An In atom (bonded to 5 O; 3.79 Å from the defect) at interstitial H (charge -1; as a hydroxyl; nearest metals Zn at 2.4 Å, In at 2.5 Å, In at 2.5 Å, In at 2.6 Å and Ga at 2.9 Å) in low-density a-InGaZnO4 model with ρ = 5.53 g·cm⁻³ was studied in LAK on r2SCAN geometries (remark: such values missed their lab check, which had only other elements; a learned potential made the glass; it may ionize in a larger cell; metals trap two of the electrons, and in HSE06 such forms are almost never as stable as charge +1), where its quadrupole coupling C_Q of ¹¹⁵In equals 159 MHz.